Calculated properties

| compound | space group | system | functional | remark | result |
|---|---|---|---|---|---|
| HfTe$_2$ | R-3m, rhombohedral | two-dimensional crystal, 1L | HSE12 | doubtful | computed smallest direct gap 1.377 eV |
| La4RuAu3 | Pmm2 | - | PET-OMAD-S (machine-learned potential) | doubtful: it relaxed to a cell whose proportions differ from the given one's by over 8% | bulk modulus 68 GPa |
| ZnAgAu$_2$ | P4/mmm, tetragonal | (110)-oriented surface, film thickness 8.5 Å | PET-MAD-S 1.6 (machine-learned potential) | - | surface energy 0.98 J/m2 |
| Ni$_6$MgGe$_6$ | P6/mmm, hexagonal | - | r2SCAN+rVV10 | - | volume 13.1 Å³/atom |
| Ni$_5$Pd$_4$Fe$_4$ | - | (100)-oriented slab, ~9 Å thick, indexed on the ordered crystal's axes | DFT-HSE06 | - | computed band gap 0.00 eV |
| CuW$_4$Ta$_5$ | P4/mmm, tetragonal | (110)-oriented surface, film thickness 9.1 Å | DFT-HSE06 | doubtful: it includes the strain energy of another functional's geometry | surface energy 2.97 J/m2 |
| IrFe$_3$Si$_4$ | R3, rhombohedral | Al substitutional on Si (next to 6 Fe, 1 Ir and 6 Si), on 1 of 16 sublattice sites | DFT-HSE06 | doubtful | substitution energy -0.29 eV |
| YHBrI | P-6m2 | Hf substituting for Y (site 2 of 2), 1 in 8 | r2SCAN+D3(BJ) | - | substitution energy 3.35 eV |
| Al$_2$PtIrMg$_4$ | P-6m2, hexagonal | Ca substitutional on Mg (next to 3 Al, 3 Ir, 4 Mg and 1 Pt), on 1 of 16 sublattice sites | BLYP | - | density of states within about 0.4 eV of the Fermi level 0.424 states/eV per atom |
| Ti$_3$AsSe$_3$ | P6$_3$/m, hexagonal | (0001)-oriented surface, film thickness 3.5 Å | PET-OMat-S (machine-learned potential) | - | surface energy 0.50 J/m2 |
| Sc$_2$PAs | R-3m, rhombohedral | Se substitutional on P, on 1 of 13 sublattice sites | rev-vdW-DF2 | - | density of states within about 0.4 eV of the Fermi level 0.152 states/eV per atom |
| Ti4SiBi2 | I4/mcm | - | DFT-r2SCAN | - | computed band gap 0.00 eV |